DFT results

crystal	symmetry	system	theory	electron affinity [eV]
CuSeO4·5H2O(01-1)	P-1, triclinic	top layer H (out of SeH), then OH (out of O2H), O (out of OH), H, H (out of OH), O (out of O2H), OH, Se (out of SeH) and H, from the bulk band edges	HSE	3.16